We ran r²SCAN+rVV10 on ordered RbI<sub>0.8</sub>Br<sub>0.2</sub> in Immm and found that its electron effective mass along [010] is 0.35 m_0, its m<sub>e</sub>* along c is 0.35 m_0 and its m<sub>e</sub>*[100] is 0.36 m_0.
We ran r²SCAN on ScTiSbO6 in P-31c and found that its m<sub>n</sub>* parallel to the (001) plane is 1.4 m_0 and its m<sub>e</sub>* along c is 3.5 m_0.
When NaEuPO<sub>4</sub> in Cmcm is calculated with r²SCAN, the m<sub>e</sub>* along c is 0.46 m_0, the m<sub>e</sub>*[100] is 0.47 m_0 and the electron effective mass along [010] is 0.48 m_0.
When PbFe<sub>2</sub>(P<sub>2</sub>O<sub>7</sub>)<sub>2</sub> in P-1 is calculated with r²SCAN+U, the effective electron mass at 7° to the [1−10] direction is 5.2 m_0 and the effective electron mass at 16° to the [110] direction is 24 m_0.
When CsLi<sub>2</sub>AcBi<sub>2</sub> in P-3m1 is calculated with r²SCAN+rVV10, the m<sub>n</sub>* parallel to the (001) plane is 0.38 m_0 and the m<sub>e</sub>* along c is 1.5 m_0.
When LaLuO<sub>3</sub> (lanthanum lutetium oxide) in R-3c is calculated with r²SCAN, the m<sub>n</sub>* parallel to the (001) plane is 11 m_0 and the m<sub>e</sub>* along c is 5.2 m_0.
We ran r²SCAN+rVV10 on Na6SbP in P-6m2 and found that its m<sub>n</sub>* parallel to the (001) plane is 0.14 m_0 and its m<sub>e</sub>* along c is 0.13 m_0.
When KTlBeF<sub>6</sub> in P2<sub>1</sub>/m is calculated with r²SCAN, the electron effective mass along [010] is 0.62 m_0, the electron effective mass m<sub>e</sub>* at 7° from the (001) normal is 1.1 m_0 and the electron m* at 7° relative to the a axis is 1.2 m_0.